In experiments on ScN (Fm-3m), the refractive index is 2.46. When scandium(III) nitride in P4$_2$/mnm is calculated with evGW@r2SCAN, the onset of strong absorption (10 per μm) is 4.644 eV, the reflectance at 589 nm is 16.40 %, the refractive index at 589 nm is 2.361, the extinction coefficient at 589 nm is 0.000, the refractive index at 193 nm is 2.968 and the extinction coefficient at 193 nm is 1.494.
In the lab, GaPO4 (quartz type, P3121) shows a refractive index of 1.603 (at 589 nm). When gallium(III) phosphate in I$\bar{4}$ is calculated with PBEsol, the onset of strong absorption (10 per μm) is 6.130 eV, the reflectance at 589 nm is 5.632 %, the refractive index at 589 nm is 1.622, the extinction coefficient at 589 nm is 0.000, the refractive index at 193 nm is 2.059 and the extinction coefficient at 193 nm is 0.280.
We ran MS-PBEl on lithium metathioborate in I$\bar{4}$2d and found that its onset of strong absorption (10 per μm) is 5.008 eV, its reflectance at 589 nm is 16.82 %, its refractive index at 589 nm is 2.390, its extinction coefficient at 589 nm is 0.000, its refractive index at 193 nm is 3.196 and its extinction coefficient at 193 nm is 1.569.
In the lab, AlAs (F-43m) shows a refractive index of 2.95 (at 850 nm). When AlAs in P42/mnm is calculated with LDA, the onset of strong absorption (10 per μm) is 2.554 eV, the reflectance at 589 nm is 34.16 %, the refractive index at 589 nm is 3.808, the extinction coefficient at 589 nm is 0.130, the refractive index at 193 nm is 1.137 and the extinction coefficient at 193 nm is 2.622.
When LiIn$_2$AsS$_2$ in I$\bar{4}$m2 is calculated with r2SCAN, the onset of strong absorption (10 per μm) is 2.459 eV, the reflectance at 589 nm is 24.21 %, the refractive index at 589 nm is 2.916, the extinction coefficient at 589 nm is 0.236, the refractive index at 193 nm is 1.620 and the extinction coefficient at 193 nm is 2.092.
When ordered YTa$_{0.5}$Nb$_{0.5}$O$_4$ in P2/c (periodic 2/2 multilayer) is calculated with r2SCAN, the onset of strong absorption (10 per μm) is 4.695 eV, the reflectance at 589 nm is 14.15 %, the refractive index at 589 nm is 2.206, the extinction coefficient at 589 nm is 0.000, the refractive index at 193 nm is 2.425 and the extinction coefficient at 193 nm is 0.905.
When BaCdBiH in P4/nmm is calculated with HSE06, the onset of strong absorption (10 per μm) is 1.927 eV, the reflectance at 589 nm is 43.08 %, the refractive index at 589 nm is 4.685, the extinction coefficient at 589 nm is 0.777, the refractive index at 193 nm is 0.955 and the extinction coefficient at 193 nm is 1.743.
We ran HSE06+D3(BJ) on ordered Hf$_{0.5}$Zr$_{0.5}$SnS$_4$ in P2$_1$/m (periodic 2/2 multilayer) and found that its onset of strong absorption (10 per μm) is 2.346 eV, its reflectance at 589 nm is 28.12 %, its refractive index at 589 nm is 3.236, its extinction coefficient at 589 nm is 0.254, its refractive index at 193 nm is 3.043 and its extinction coefficient at 193 nm is 1.649.
We ran r2SCAN on ordered CdSe$_{0.25}$Te$_{0.75}$ in R3m and found that its onset of strong absorption (10 per μm) is 2.484 eV, its reflectance at 589 nm is 25.48 %, its refractive index at 589 nm is 3.020, its extinction coefficient at 589 nm is 0.222, its refractive index at 193 nm is 1.856 and its extinction coefficient at 193 nm is 2.087.
We ran r2SCANh on LiNbO3-type zinc metagermanate in R3c and found that its onset of strong absorption (10 per μm) is 4.893 eV, its reflectance at 589 nm is 10.96 %, its refractive index at 589 nm is 1.990, its extinction coefficient at 589 nm is 0.000, its refractive index at 193 nm is 2.235 and its extinction coefficient at 193 nm is 0.307.
We ran OFR2 on ordered Hf$_{0.25}$Ti$_{0.25}$Zr$_{0.5}$S$_{0.5}$Se$_{1.5}$ in Pm (periodic 1/1 multilayer) and found that its onset of strong absorption (10 per μm) is 1.358 eV, its reflectance at 589 nm is 45.06 %, its refractive index at 589 nm is 3.547, its extinction coefficient at 589 nm is 2.269, its refractive index at 193 nm is 1.597 and its extinction coefficient at 193 nm is 1.829.
When BaPbTi2O6 in P4mm (1 + 1 superlattice) is calculated with DD-PBE0, the onset of strong absorption (10 per μm) is 4.246 eV, the reflectance at 589 nm is 17.59 %, the refractive index at 589 nm is 2.445, the extinction coefficient at 589 nm is 0.000, the refractive index at 193 nm is 2.245 and the extinction coefficient at 193 nm is 1.112.
As measured, SnO2 (tetragonal, P42/mnm) has a refractive index of 1.996 (at 589 nm). When α-PbO2-type SnO2 in Pbcn is calculated with r2SCAN, the onset of strong absorption (10 per μm) is 4.103 eV, the extinction coefficient at 589 nm is 0.013 and the refractive index at 193 nm is 2.271.
We ran WC on yttrium disulfide in Immm and found that its onset of strong absorption (10 per μm) is 2.985 eV, its reflectance at 589 nm is 25.57 %, its refractive index at 589 nm is 3.036, its extinction coefficient at 589 nm is 0.163, its refractive index at 193 nm is 2.084 and its extinction coefficient at 193 nm is 1.946.
When RbCuC$_2$ in P4$_2$/mmc is calculated with HSE06, the onset of strong absorption (10 per μm) is 3.622 eV, the reflectance at 589 nm is 8.456 %, the refractive index at 589 nm is 1.820, the extinction coefficient at 589 nm is 0.000, the refractive index at 193 nm is 1.360 and the extinction coefficient at 193 nm is 0.482.
We ran evGW0@r2SCAN on Ba$_2$CPNIBr in Cm (periodic 1/1 multilayer) and found that its onset of strong absorption (10 per μm) is 4.855 eV, its reflectance at 589 nm is 9.845 %, its refractive index at 589 nm is 1.915, its extinction coefficient at 589 nm is 0.000, its refractive index at 193 nm is 1.994 and its extinction coefficient at 193 nm is 0.732.
We ran r2SCAN0 on HfZrSSe3 in Pm and found that its onset of strong absorption (10 per μm) is 2.970 eV, its reflectance at 589 nm is 26.91 %, its refractive index at 589 nm is 3.156, its extinction coefficient at 589 nm is 0.000, its refractive index at 193 nm is 2.743 and its extinction coefficient at 193 nm is 1.684.
When SrCdBiH in P4/nmm is calculated with r2SCAN+D4, the onset of strong absorption (10 per μm) is 1.789 eV, the reflectance at 589 nm is 44.87 %, the extinction coefficient at 589 nm is 1.286, the refractive index at 193 nm is 0.818 and the extinction coefficient at 193 nm is 1.824.
When ordered Zn$_{0.5}$Cd$_{0.5}$Se$_{0.25}$Te$_{0.75}$ in R3m (periodic 2/2 multilayer) is calculated with HSE06, the onset of strong absorption (10 per μm) is 2.960 eV, the reflectance at 589 nm is 25.44 %, the refractive index at 589 nm is 3.020, the extinction coefficient at 589 nm is 0.204, the refractive index at 193 nm is 1.757 and the extinction coefficient at 193 nm is 2.241.
When CaSb$_2$O$_4$ in C2/m is calculated with PBEsol, the onset of strong absorption (10 per μm) is 3.336 eV, the reflectance at 589 nm is 18.73 %, the refractive index at 589 nm is 2.526, the extinction coefficient at 589 nm is 0.000, the refractive index at 193 nm is 1.998 and the extinction coefficient at 193 nm is 1.428.
We ran r2SCAN on CuBSeS in P-4 (2 + 2 superlattice) and found that its onset of strong absorption (10 per μm) is 2.961 eV, its reflectance at 589 nm is 27.72 %, its refractive index at 589 nm is 3.224, its extinction coefficient at 589 nm is 0.001, its refractive index at 193 nm is 2.781 and its extinction coefficient at 193 nm is 1.442.
When ZrSnSi$_2$O$_8$ in P2/c (periodic 2/2 multilayer) is calculated with DD-RSH-CAM, the onset of strong absorption (10 per μm) is 6.652 eV, the reflectance at 589 nm is 9.241 %, the refractive index at 589 nm is 1.873, the extinction coefficient at 589 nm is 0.000, the refractive index at 193 nm is 2.209 and the extinction coefficient at 193 nm is 0.096.
We ran r2SCAN on AgCuCdSnS$_4$ in I$\bar{4}$ and found that its onset of strong absorption (10 per μm) is 1.551 eV, its reflectance at 589 nm is 21.60 %, its refractive index at 589 nm is 2.346, its extinction coefficient at 589 nm is 0.880, its refractive index at 193 nm is 2.287 and its extinction coefficient at 193 nm is 1.730.
When ordered CaZn$_{0.5}$Cd$_{0.5}$P in Cm (periodic 1/1 multilayer) is calculated with PBEsol, the onset of strong absorption (10 per μm) is 1.807 eV, the reflectance at 589 nm is 46.23 %, the refractive index at 589 nm is 4.736, the extinction coefficient at 589 nm is 1.527, the refractive index at 193 nm is 1.128 and the extinction coefficient at 193 nm is 1.764.
In experiments on KNbO3 (Amm2), the refractive index is 2.2 (single crystal, at 633 nm). We ran WC on rhombohedral perovskite potassium metaniobate and found that its onset of strong absorption (10 per μm) is 3.411 eV, its reflectance at 589 nm is 17.40 %, its refractive index at 589 nm is 2.431, its extinction coefficient at 589 nm is 0.000, its refractive index at 193 nm is 1.204 and its extinction coefficient at 193 nm is 0.398.
We ran PBE0 on BaMg$_2$Sb$_2$ in I4/mmm and found that its onset of strong absorption (10 per μm) is 2.764 eV, its reflectance at 589 nm is 31.00 %, its refractive index at 589 nm is 3.512, its extinction coefficient at 589 nm is 0.058, its refractive index at 193 nm is 1.071 and its extinction coefficient at 193 nm is 2.418.
We ran PBEsol on tetragonal yttrium orthoniobate and found that its onset of strong absorption (10 per μm) is 4.269 eV, its reflectance at 589 nm is 16.90 %, its refractive index at 589 nm is 2.396, its extinction coefficient at 589 nm is 0.000 and its refractive index at 193 nm is 2.603.
When ZnSiO3 (amorphous) is measured, the refractive index is 1.65 (at 589 nm). When zinc metasilicate in R3c is calculated with r2SCANh, the onset of strong absorption (10 per μm) is 7.055 eV, the reflectance at 589 nm is 8.787 %, the refractive index at 589 nm is 1.843, the extinction coefficient at 589 nm is 0.000, the refractive index at 193 nm is 2.139 and the extinction coefficient at 193 nm is 0.059.
We ran PBE0 on Pb$_3$SnSe$_2$Te$_2$ in Cm and found that its onset of strong absorption (10 per μm) is 1.944 eV, its reflectance at 589 nm is 47.57 %, its refractive index at 589 nm is 5.366, its extinction coefficient at 589 nm is 0.644, its refractive index at 193 nm is 0.833 and its extinction coefficient at 193 nm is 1.804.
As measured, TiO2 (P42/mnm) has a refractive index of 2.616 (rutile, at 589 nm, lower of two principal indices). We ran PBEsol on rutile titanium(IV) oxide in P4$_2$/mnm and found that its onset of strong absorption (10 per μm) is 2.670 eV, its extinction coefficient at 589 nm is 0.007 and its refractive index at 193 nm is 2.113.
In the lab, SnSe2 (P-3m1) shows a refractive index of 3.26 (at 589 nm, middle principal value). We ran r2SCAN on stannic selenide in I$\bar{4}$2d and found that its onset of strong absorption (10 per μm) is 2.272 eV, its reflectance at 589 nm is 28.47 %, its refractive index at 589 nm is 3.275, its extinction coefficient at 589 nm is 0.197, its refractive index at 193 nm is 1.875 and its extinction coefficient at 193 nm is 1.844.
We ran r2SCAN+rVV10 on molybdenum(IV) oxide in R3m and found that its onset of strong absorption (10 per μm) is 2.028 eV, its reflectance at 589 nm is 34.53 %, its refractive index at 589 nm is 3.767, its extinction coefficient at 589 nm is 0.539, its refractive index at 193 nm is 2.915 and its extinction coefficient at 193 nm is 0.782.